{"compound": "Ge2 La1 Mn1 Ru1", "space_group": "I4̄m2, #119", "method": "r²SCAN", "imaginary part of the interband dielectric function at 0.5 eV": 9.7, "imaginary part of the interband dielectric function at 0.75 eV": 18, "imaginary part of the interband dielectric function at 1 eV": 29, "imaginary part of the interband dielectric function at 1.25 eV": 23, "imaginary part of the interband dielectric function at 1.5 eV": 20, "imaginary part of the interband dielectric function at 2 eV": 18}
{"compound": "ordered Mg₀.₇₅Zn₀.₂₅Rh", "space_group": "R3̄m, #166", "method": "r²SCAN", "imaginary part of the interband dielectric function at 0.5 eV": 49, "imaginary part of the interband dielectric function at 0.75 eV": 26, "imaginary part of the interband dielectric function at 1 eV": 15, "imaginary part of the interband dielectric function at 1.25 eV": 12, "imaginary part of the interband dielectric function at 1.5 eV": 9.4, "imaginary part of the interband dielectric function at 2 eV": 9.6}